Crystal; Symmetry; Case; Theory; Remark; Result
α-cristobalite SiO2(101) surface with 4.9 single silanol groups per nm²; -; "band of the Si-O stretch of O bonded to Ru and Si (mixed with the bend of CH bonded to two C and Ru; C-C stretch of CH bonded to two C and Ru; 2 modes per cell) at the reacting site before the step O-Ru(C5H5)* + H2O → O-Ru(OH)* + CpH (earlier: RuCp2 binds at O-H and loses Cp as CpH), 1.6 nm² supercell"; rev-vdW-DF2; such values missed their lab check in r2SCAN+rVV10; harmonic band position averaged over modes with intensities as weights 981 cm^-1
Al3Ti; I4/mmm; interstitial I diffusion, stable site: I in place of Al, Al pushed out, fastest path, close to isotropic, 1 bar partial pressure of both HI and H2, dilute, no compound forming; r2SCAN + harmonic transition-state theory; "not checked against measurements; the lowest interstitial has a host atom off its site, which may take a high barrier to reach; a lower, broken-up form of the interstitial isn't counted; the small cell strains the saddle, raising its energy; one saddle of the network is mostly a move of host atoms, with an assumed prefactor; a lower path may have been missed; reaching this path from the most stable site may cost more"; "log₁₀ of the permeability Φ (atoms m⁻¹ s⁻¹) at 100 °C -85.8; log₁₀ of the permeability Φ (atoms m⁻¹ s⁻¹) at 400 °C -40.2; log₁₀ of the permeability Φ (atoms m⁻¹ s⁻¹) at 800 °C -18.9"
gas-phase protonolysis of CpTa(CO)4 by HI, giving TaI(CO)4 and CpH; -; -; r2SCAN-D4//ωB97X-D3(BJ); the same calculation in ωB97M-V missed its lab check on transition metals' reaction enthalpies; enthalpy change from reactants to products at 298 K 84.7 kJ/mol
bare monoclinic HfO2(-111); -; "surface O atom (bonded to 3 Hf, and to Sn of the adsorbate; 0.5 Å below the adsorbate-free surface's top heavy atom) beside the adsorbed product of the step Sn(NMe2)4 → Sn(NMe2)3* + NMe2*, coverage 0.76 per nm²"; r2SCAN+rVV10; the product may have lower forms; "shortest O–Hf bond length 2.22 Å; d_max(O–Hf) 2.31 Å; substrate–adsorbate bond distance d(O–Sn) 2.40 Å"
oxygen vacancy in 4:1:1 amorphous In-Ga-Zn oxide (In:Ga:Zn cation ratio); -; -; r2SCAN meta-GGA; "a learned potential made the glass; not checked against measurements; the RPA puts such levels lower in energy; some of its traps are shallow in r2SCAN, and may ionise in a larger cell; leaves out sites that trap nothing; at some sites another trap is over 1 eV lower"; spread (1σ) of the +2/0 defect transition level over sites, once any downhill hop has occurred in each charge state 0.26 eV
one adsorbed Nb atom on an Cu(110) substrate; -; -; transition-state theory on r2SCAN+rVV10; "this method missed its lab check on barriers; the adatom is metastable, as it's lower once it enters or rearranges the surface; functionals disagree on its spin"; "site-to-site jump frequency per path along the second-easiest direction at 25 °C 1.5e-17 s⁻¹; site-to-site jump frequency per path along the second-easiest direction at 100 °C 1.2e-11 s⁻¹; site-to-site jump frequency per path along the second-easiest direction at 250 °C 6.6e-05 s⁻¹; site-to-site jump frequency per path along the second-easiest direction at 400 °C 0.36 s⁻¹"
hydroxylated α-Al2O3(0001) (15.3 bridging OH/nm²); -; "surface O atom (bonded to 2 Al, and to Zr of the adsorbate; 0.1 Å above the adsorbate-free surface's top heavy atom; one of 2 alike) beside the adsorbed product of the step O-H* + O-Zr(C5H5)(NMe2)2* → (O)2Zr(C5H5)(NMe2)* + HNMe2 (earlier: ZrCp(NMe2)3 binds at O-H and loses NMe2 as HNMe2), adsorption density 0.73 nm⁻²"; r2SCAN on r2SCAN+rVV10 geometries; the product may have lower forms; "Bader atomic charge q(O) in the electronic ground state -1.44 e; Bader charge of O with the core hole (hole charge included) -0.86 e; initial-state O 1s CLS range over like atoms (max − min) 0.26 eV"
ligand-exchange pathway from CoCl2 + SiH(CH3)3 to CoHCl + SiCl(CH3)3 in the gas phase; -; -; PW6B95-D3(BJ)//ωB97X-D3(BJ); not checked against measurements; enthalpy change from reactants to products at 298 K 43.8 kJ/mol
interstitially incorporated Ni in amorphous GeO2; -; averaged over cells with only the lowest-energy site of each counted; PBEsol on r2SCAN geometries; "not checked against measurements; a learned potential made the glass; charge or spin leaves the guest in some cells"; (0/1−) charge transition level above the VBM 3.27 eV
monoclinic ZrO2; P2_1/c; C interstitial, net spin moment: 1 μB for charge +3, 0 μB for charge +2, metastable defect configuration for charge +2; HISS; "one charge is never the lowest (negative U); such values missed their lab check"; emission linewidth at 0 K for electron capture by the +3 charge state 0.66 eV
bare Pt(111); -; ordered monolayer of the carboxylic acid C12H25NO2 (R-COOH → RCOO* + ½ H2, R = 11-aminoundecyl); r2SCAN+rVV10 on rev-vdW-DF2 geometries; this kind of calculation missed its lab check; energetically most favorable coverage on a per-molecule basis (out of 3.75, 4.28 and 5) 4.28 molecules/nm²
*MoOF4 → *MoF4 + *O on Mo(110) predosed with oxygen to 10.7 atoms nm⁻²; -; 1.12 nm² surface supercell; harmonic transition-state theory on optB88-vdW//rev-vdW-DF2; "the same calculation in rev-vdW-DF2 missed its lab check on clean surfaces' barriers; the layer rearranges into a higher form than its reference, and a lower one may exist; an adsorbed state may be short-lived; the layer has a lower arrangement that the search missed; may be too fast, as any rise to the separated fragments isn't counted"; "decadic logarithm of the forward rate coefficient in s⁻¹ at 200 °C 4.1; decadic logarithm of the forward rate coefficient in s⁻¹ at 300 °C 5.6; decadic logarithm of the forward rate coefficient in s⁻¹ at 400 °C 6.7"